Computed values

Y5Ag2In in I4/mcm, Mg atom occupying an In lattice site (Mg_In), 1 in 4; DFT-HSE06; energy of substitution: 1.41 eV
monoclinic LaTaO4, Si atom occupying an O lattice site (Si_O) (site 4 of 4), 1 in 16; DFT-HSE06; energy of substitution: 7.88 eV
Ba2BiTaO6 in R-3, Pb substituting for Bi, 1 in 4; DFT-HSE06 (remark: doubtful: it includes the strain energy of another functional's geometry); energy of substitution: 1.16 eV
BaScAgS2Se in Cmcm, Mg atom occupying an Ag lattice site (Mg_Ag), 1 in 6; SevenNet-0 (machine-learned potential); energy of substitution: -2.00 eV
ordered In0.5Ga0.5P0.25As0.75 in Amm2, Ti atom occupying an In lattice site (Ti_In), 1 in 8; r2SCAN+rVV10 (remark: doubtful: it includes the strain energy of another functional's geometry); energy of substitution: -0.01 eV
Ta2WGe6 in C222, Bi substituting for Ge (next to 5 Ge, 2 Ta and 3 W), 1 in 24; DFT-HSE06 (remark: doubtful: it includes the strain energy of another functional's geometry); energy of substitution: 2.54 eV
In5Al2Sb7 in Cm, B substituting for Al (site 1 of 2), 1 in 6; AM05 (remark: doubtful: it includes the strain energy of another functional's geometry); energy of substitution: 2.21 eV
LaAgO in P4/nmm, Mn atom occupying an Ag lattice site (Mn_Ag), 1 in 8; r2SCAN+rVV10; energy of substitution: 1.03 eV
Zr3PdCu2Al3 in P-62m, Zn atom occupying a Cu lattice site (Zn_Cu), 1 in 12; DFT-HSE06; energy of substitution: -0.29 eV
Ba2MgSbO6 in Fm-3m, As atom occupying a Sb lattice site (As_Sb), 1 in 4; DFT-r2SCAN; energy of substitution: 0.86 eV
ScRh6P4 in P-6, Ag atom occupying a Rh lattice site (Ag_Rh) (11-fold site), 1 in 18; DFT-HSE06; energy of substitution: 2.29 eV
LuVO4 in C2/c, Sn atom occupying a Lu lattice site (Sn_Lu), 1 in 4; DFT-PBEsol (remark: doubtful: it relaxed to a cell whose proportions differ from the given one's by over 8%); energy of substitution: 6.54 eV
ZrWMo2S8 in P3m1, Fe substituting for Mo (site 2 of 2), 1 in 8; r2SCAN+rVV10; energy of substitution: 3.17 eV
Ba2SrCa in F-43m, Zr substituting for Ca, 1 in 8; r2SCAN+SOC; energy of substitution: 2.35 eV
Y4RuCu2Zn in R-3m, Fe atom occupying a Cu lattice site (Fe_Cu), 1 in 8; DFT-HSE06; energy of substitution: 1.84 eV
ordered Nb2In0.5Ga0.5B in P-6m2, Ge atom occupying an In lattice site (Ge_In), 1 in 4; r2SCAN+rVV10; energy of substitution: -0.11 eV
Ca2Sb2O7 in Fd-3m, Bi substituting for Sb, 1 in 8; DFT-PBEsol; energy of substitution: 2.44 eV
ordered SnS1.8Se0.2 in P3m1, Ge atom occupying a Sn lattice site (Ge_Sn) (site 5 of 5), 1 in 15; vdW-DF2 (remark: doubtful: it includes the strain energy of another functional's geometry); energy of substitution: 0.89 eV
BaRh2GaAs in I4mm, Bi atom occupying an As lattice site (Bi_As), 1 in 5; DFT-HSE06 (remark: doubtful: it includes the strain energy of another functional's geometry); energy of substitution: 1.40 eV
Mg9Si5 in P63/m, Zn atom occupying a Si lattice site (Zn_Si) (site 2 of 3), 1 in 10; DFT-PBEsol; energy of substitution: 0.63 eV
Na2CaPbCl6 in R3, Br substituting for Cl (site 2 of 2), 1 in 18; DFT-PBEsol; energy of substitution: 0.35 eV
ordered Mg2PtIn0.5Al0.5 in P-6m2, Cd atom occupying an In lattice site (Cd_In), 1 in 4; r2SCAN+SOC; energy of substitution: 0.63 eV
IrNiSe4 in C2/m, Cl atom occupying a Se lattice site (Cl_Se) (next to 2 Ir and 1 Ni), 1 in 24; r2SCAN+rVV10 (remark: doubtful: it includes the strain energy of another functional's geometry); energy of substitution: -0.51 eV
In6Sn in R-3, Cd atom occupying a Sn lattice site (Cd_Sn), 1 in 5; DFT-r2SCAN (remark: doubtful: it includes the strain energy of another functional's geometry); energy of substitution: -0.02 eV